F-43m InP containing 7.3×10²⁰ cm⁻³ of Mg_In defects (3.7% of In sites), ordered neutral dopants, r2SCAN+rVV10 lattice parameters of the pristine host, spin-orbit coupling neglected by HSE06 on r2SCAN geometries (remark: not checked against measurements) → p/NA 1, theoretical EC − EV of the undoped host 1.401 eV